AlBP2 (P3m1) by PBE+D3(BJ) → electronic DOS in a window of about ±0.4 eV centered on the Fermi energy 0.306 states/eV per atom